DFT results

When Si(111) contacted by Nb2Se is calculated with r2SCAN with HSE06 band edges (remark: this method failed its lab check), the ΦBn is 0.39 eV and the ΦBp is 0.73 eV. We ran r2SCAN+rVV10 with HSE06 band edges on Ta2Ni(211) (I4/mcm)/SiC(110) (F-43m) (remark: this method failed a lab check: a barrier's change between two metals on one substrate) and found that its ΦBn is 0.42 eV and its ΦBp is 1.80 eV. We ran r2SCAN with HSE06 band edges on AuGa2 on c-BN(110) (remark: this method failed its lab check) and found that its ΦBn is 2.36 eV and its ΦBp is 3.42 eV. When GaAs(110) contacted by TiAl is calculated with r2SCAN with HSE06 band edges (remark: this method failed a lab check: a barrier's change between two contacts on one III–V crystal; this method failed a lab check: a barrier's change between two nitrides or other such compounds on Si or Ge), the ΦBn is 0.31 eV and the ΦBp is 0.92 eV.